Computed values

strontium metavanadate (space group C2/m), (010) slab, film 3.6 angstroms in thickness by r2SCAN+D3(BJ) -> E_surf 0.68 J m-2